Calculated properties

At the r2SCAN+rVV10 level, the reaction Al(HCOO)3* → Al vacancy + Al(HCOO)3(g) at a top Al atom (originally bonded to 3 O and 3 F) on fluorinated α-Al2O3(0001) with 15.3×10¹⁴ F/cm² (simulation cell with a 1.37 nm² cross-section parallel to the surface) (remark: not checked against measurements) shows a desorption energy of the etch product of 3.16 eV. According to ωB97M-V//r2SCAN+rVV10, the ligand transfer F* + NbCl5 → Cl* + NbFCl4, which hands Cl to the added Al atom (originally bonded to 5 F) on AlF3/α-AlF3(01-12) with one AlF3 unit added (simulation cell with a 1.92 nm² cross-section parallel to the surface) (remark: not checked against measurements) has an adsorption energy before reaction (negative if bound) of -1.81 eV, a reaction energy (from the separated reactants to the separated products) of 0.00 eV, a reaction energy (from the separated reactants to the adsorbed products, before desorption) of -1.58 eV and a desorption energy of the gaseous product of 1.58 eV. At the PBEsol on HSE06 geometries level, As on Si's site next to a vacancy of Si in 4H-SiC in P63mc (4H polytype, charge -1, spin 1, on the quasi-cubic site of Si and the quasi-cubic site of Si, about C1 symmetry, nucleus: Si with 4 C at 1.83 to 1.90 Å, 1.83 Å from the atom with the most spin, the lower in isotropic coupling's size of 2 such) shows a net spin on the atom (in its Voronoi cell) of 0.009 electrons. At the r2SCAN+rVV10 level, the reaction Ti-O + H2O → Ti-OH + H-O of one molecule with one Ti-O bond in amorphous TiO2 network (in the reaction product formed at one typical 1.92 Å bond, where the attacked Ti had 6 O ligands and the departing O bound 3 Ti at 97° and 155° to that bond) (remark: a learned potential made the glass; other bonds change too; the attacked bond doesn't fully break) shows a Bader charge of the attacked Ti of 2.34 e, a Bader charge of the leaving O of -1.25 e, a Bader charge of the molecule's O of -1.23 e and a Bader charge of the transferred H of 0.63 e.